According to r²SCAN, an ordered substitutional alloy with Zn occupying 1/16 of the Ge sites in Ge (germanium) (space group Fd-3m) (F-43m Ge$_{15}$Zn cell, zero net charge, (111)[11-2] shear deformation with all other strains free to relax) has a distance between the Ge-Zn neighbours that the load stretches most (at 0% shear strain) of 2.424 Å, a distance between the Ge-Zn neighbours that the load stretches most (at 1.4% shear strain) of 2.423 Å, a distance between the Ge-Zn neighbours that the load stretches most (at 3.5% shear strain) of 2.420 Å, a distance between the Ge-Zn neighbours that the load stretches most (at 7% shear strain) of 2.417 Å, a distance between the Ge-Zn neighbours that the load stretches most (at 10.5% shear strain) of 2.422 Å and a distance between the Ge-Zn neighbours that the load stretches most (at 14% shear strain) of 2.426 Å.